AcMoO₄Br (No. 12) by r²SCAN → electrons per atom (filled shells, O 2p) 4.7, band centre from the valence band top (filled shells, O 2p) -3.37 eV, electrons per atom (filled shells, Br 4p) 5.4, band centre from the valence band top (filled shells, Br 4p) -0.99 eV
BaIr₃Si₂ (No. 191) by r²SCAN → states at the Fermi level per eV per atom of its element (Ba 5d) 0.18, states at the Fermi level per eV per atom of its element (Ir 5d) 0.27, states at the Fermi level per eV per atom of its element (Si 3p) 0.20
La₂MgSn (No. 225) by r²SCAN → interband ε2 (3 eV) 12, interband ε2 (5 eV) 6.5
MgIn₈Ga₂ (No. 65) by r²SCAN → width of hyperbolic range 0.00 eV, mean interband ε2 from 800 to 2500 nm 92
MnAl₂Te₄ (No. 121) by HSE06 → calculated least direct gap 2.18 eV, calculated band gap with spin-orbit coupling 1.81 eV
CsRuH₂F₈ (No. 12) by HSE06 → calculated least direct gap 3.77 eV
VCr2Ru5 (Fmm2) by r²SCAN → volume 13 Å³ per atom
Y₂ScInN (No. 123) by r²SCAN → absorption of a small sphere in water (400 to 700 nm) 15 μm²/μm³, absorption of a small sphere in water (700 to 1350 nm) 2.9 μm²/μm³
Cs₃AgF₇ (No. 127) by HSE06 → calculated least direct gap 1.09 eV
TlRu2O8 (C2/m) by r²SCAN → mean Bader basin volume (Tl) 26.3 Å³, mean Bader basin volume (Ru) 11.3 Å³, mean Bader basin volume (O) 16.7 Å³
Li₂U₃O₇(PO₄)₂ (No. 141) by r²SCAN → nearest neighbours (P–O) 1.54 Å, nearest neighbours (U–O) 1.77 Å, nearest neighbours (Li–O) 1.86 Å
K₃Hg₃(SO₃)₂Br₅ (No. 62) by r²SCAN → mean Bader basin volume (K) 21.3 Å³, mean Bader basin volume (Hg) 24.2 Å³, mean Bader basin volume (S) 7.2 Å³, mean Bader basin volume (Br) 36.2 Å³, mean Bader basin volume (O) 18.5 Å³